{"compound": "O vacancy with added F near the amorphous Al2O3/amorphous SiO2 interface", "system": "depth in a-Al2O3 = 2.6 Å, relative to interface 1", "method": "r2SCAN", "remark": "one site in one model; shallow levels aren't counted; includes a wider rearrangement of the stack", "stable charge state at the VBM of amorphous Al2O3 [e]": 1, "stable defect charge for the Fermi level at the bottom of the conduction band of amorphous Al2O3 [e]": -1}